FePdTeO6 in #102; r2SCAN+U; magnetisation: 0.46 T
CuCdAlTe3 in #8, aluminum on the copper site, at the allowed chemical potentials that minimize its formation energy; r2SCAN+rVV10 with HSE06 band edges; formation energy with Fermi level in mid gap: 1.74 eV